compound & system & theory & remark & result \\
\hline
R-3m Sb2Te3(0001) on Fm-3m ZrO2(111) & - & r²SCAN+rVV10 & - & work of separation 0.31 J/m²; shortest distance across 3.25 Å; interface dipole 0.03 eV \\
F-43m ZnTe(110) on F-43m TbNiSb(110) & - & r²SCAN+rVV10 & - & work of separation 1.58 J/m²; shortest distance across 2.64 Å; interface dipole 0.46 eV \\
Cu3Au(110)/Gd2O3(110) & - & r²SCAN+rVV10 with HSE06 band edges & this method failed a lab check: a barrier's change between two metals on one substrate; 4f levels left out & electron barrier 1.95 eV; hole barrier 3.44 eV \\
film of LaScO3(100) on WC(10-10) & - & r²SCAN+rVV10 & this method missed its lab check & static permittivity of the film along the normal 28.0 \\
film of Lu2WO6(001) on Te(10-10) & - & r²SCAN+rVV10 & - & work of separation 0.40 J/m²; shortest distance across 2.79 Å; interface dipole 0.34 eV \\
Im-3m Cr(100) on I-42m Cu2HgSiTe4(001) & - & r²SCAN+rVV10 & this method failed a lab check: work of separation & work of separation 2.23 J/m² \\
Mo(110) on BeO(10−10) & - & r²SCAN+rVV10 & - & spacing 2.29 Å \\
Al0.5Ga0.5P0.6875Sb0.3125/GaAs0.3125P0.4375Sb0.25 interface, strained to GaAs (001) & - & HSE06 + SOC & - & electron barrier from the first layer into the second 0.089 eV; hole barrier from the first layer into the second -0.173 eV; theoretical first layer's gap 1.493 eV; theoretical second layer's gap 1.409 eV \\
R-3c Zr3O(0001) on P63/mmc WS2(0001) & - & r²SCAN+rVV10 & - & shortest distance across 2.56 Å; interface dipole -0.15 eV \\
Li–diamond(001) interface & - & r2SCAN meta-GGA & - & interface energy 2.53 J/m² \\
film of Bi2GeO5(100) on BiGaO3(001) & - & r²SCAN+rVV10 & - & work of separation 1.51 J/m²; shortest distance across 1.90 Å; interface dipole -0.43 eV \\
PtSn on Si(001) & - & r2SCAN meta-GGA & - & interface energy 0.51 J/m² \\
film of rhombohedral LaAlO3(01-12) on Ta(100) & - & r²SCAN+rVV10 & this method missed its lab check & static permittivity of the film's bulk crystal along the normal 25.7; electronic permittivity of the film's bulk crystal along the normal 4.44 \\
RuAl(110) on OsO2(110) & - & r²SCAN+rVV10 & this method failed its lab check & work of separation 2.71 J/m²; work of adhesion (at most twice the metal's surface energy) 2.71 J/m²; contact angle 90 degrees \\
Ba–AlSb(110) interface & - & r²SCAN with HSE06 band edges & this method failed a lab check: a barrier's change between two contacts on one III–V crystal; this method failed a lab check: a barrier's change between two nitrides or other such compounds on Si or Ge & electron barrier 0.84 eV; hole barrier 0.73 eV \\
Fd-3m LaPt2(100) on Pnma GeS(001) & - & r²SCAN+rVV10 & this method failed a lab check: work of separation & work of separation 2.07 J/m² \\
4H-SiC covered by amorphous Sn0.8Lu0.2O1.9 & - & r2SCAN meta-GGA & a learned potential made the glass & insulator density 6.795 g/cm³; insulator's optical permittivity 3.932 \\
Ni2Ge–AlGaAs2(110) interface & - & r²SCAN with HSE06 band edges & this method failed a lab check: a barrier's change between two contacts on one III–V crystal; this method failed a lab check: a barrier's change between two nitrides or other such compounds on Si or Ge & electron barrier 0.78 eV; hole barrier 0.96 eV \\
crystalline TaWN2 gate on amorphous HfSiO4, interfacial oxygen 4.5 nm⁻² & - & r²SCAN with HSE06 band edges & a learned potential made the glass; doubtful & hole barrier 3.75 eV \\
film of TiB(001) on ZnSnSb2(100) & - & r²SCAN+rVV10 & - & shortest distance across 2.28 Å; interface dipole -0.46 eV \\
P41212 TeO2(110) on P63mc ZnS(0001)A [4H polytype] & - & r²SCAN+rVV10 & - & work of separation 1.01 J/m²; shortest distance across 1.88 Å \\
crystalline Ta3Ru gate on amorphous HfO2, interfacial oxygen 4.5 nm⁻² & - & r2SCAN meta-GGA & a learned potential made the glass & work function of the parted electrode 5.056 eV; unrelaxed work of separation 3.196 J/m² \\
K0.5Ag0.5TaO3/PbSnO3 interface, strained to K0.5Ag0.5TaO3 (001) & - & a dielectric-dependent hybrid + SOC & - & hole barrier from the first layer into the second -0.335 eV; theoretical first layer's gap 3.584 eV; theoretical second layer's gap 3.224 eV \\
film of ZrPtGe(001) on TlErS2(0001) & - & r²SCAN+rVV10 & this method failed a lab check: work of separation & work of separation 0.95 J/m² \\
Fm-3m TiC(100) on I4/m Ba2CaWO6(110) & - & r²SCAN+rVV10 with HSE06 band edges & this method failed a lab check: a barrier's change between two metals on one substrate & electron barrier 1.45 eV; hole barrier 2.80 eV \\
ErAu2–3C-SiC(110) interface & - & r2SCAN meta-GGA & - & interface energy 2.33 J/m² \\
W(110)–ML WSi2N4 interface & - & r²SCAN+rVV10 with HSE06 band edges & this method failed a lab check: a barrier's change between two contacts, against spectra & electron barrier 1.066 eV; hole barrier 1.628 eV \\
film of FePt(101) on IrO2(101) & - & r²SCAN+rVV10 & - & work of separation 3.09 J/m²; shortest distance across 1.85 Å; contact potential -0.57 eV \\
film of ThRh3(100) on Ge(100) & - & r²SCAN+rVV10 & - & shortest distance across 2.39 Å; interface dipole 0.34 eV \\
film of Mo(111) on Ti5Si3(0001) & - & r²SCAN+rVV10 & - & work of separation 5.22 J/m²; shortest distance across 2.52 Å; contact potential 1.10 eV \\
Si(111)/WSi2(110) heterointerface with B atoms occupying Si sites & 1.95 x 10^14 cm^-2 & HSE06 hybrid DFT & a lone dopant may differ; an idealized interface; the same calculation in r2SCAN failed its lab check & electron barrier 0.95 eV; hole barrier 0.21 eV \\
film of SmSF(001) on Ca4Sb2O(001) & - & r²SCAN+rVV10 & - & work of separation 0.42 J/m²; shortest distance across 2.87 Å; interface dipole 0.88 eV \\